PbGaAu4 (R3), under 12 GPa pressure
functional: GGA-PBEsol
mean atomic volume: 18 Å³/atom

low quartz (silica), +2.4% (0001) biaxial strain
functional: Vashishta (force field)
energy relative to the unstrained structure: 3.278 meV atom⁻¹
half-trace of the in-plane stress tensor (compression negative): 1.681 GPa